Simulation summary

Task: estimate the r²SCAN result for a Ta atom (bonded to 2 O at 2.01 to 2.02 Å and 4 N at 2.11 to 2.38 Å; bonded to the added O; in the electrode's outer plane) at interstitial O (1.9 Å into the amorphous HfO2 from the electrode's outer plane) in a stack of amorphous HfO2 layer between (001)-oriented TaN electrodes with an additional 4.8 oxygen atoms per square nanometre (remark: one small model of the interface; the stack has a lower, rebuilt form; includes a wider rearrangement of the stack).
Answer: Bader charge of Ta (ground state) 2.26 e

Task: estimate the r2SCAN on r2SCAN+rVV10 geometries result for a surface Ta atom (bonded to 5 N, and to S of the adsorbate; 0.7 Å below the adsorbate-free surface's top heavy atom) beside intact adsorbed thiophene on distorted form of the adsorbate-free c-TaN(100) surface (coverage 0.65 × 10¹⁴ cm⁻²) (remark: the thin slab distorts; the surface is metastable, as it has a lower form).
Answer: Bader charge of Ta (ground state) 1.90 e and Bader charge of Ta (with the core hole, counting its charge) 1.38 e